[DFT (r2SCAN)] tetragonal LaAl₄ (I4/mmm): 450 nm reflectance = 64 %, 550 nm reflectance = 57 %, 633 nm reflectance = 60 %, 650 nm reflectance = 60 %
[r²SCAN+rVV10] rhombohedral Cs₃Zr₇BCl₂₀ (R3̄c): electron effective mass for density of states calculations = 13 m₀, electron effective density of states (Nc) at 300 K = 1.2e+21 cm⁻³, gap to the next-higher conduction band = 0.00 eV, m_h = 7.7 m₀, effective hole mass for density of states calculations = 6.7 m₀, effective density of states in the valence band at 300 K = 4.4e+20 cm⁻³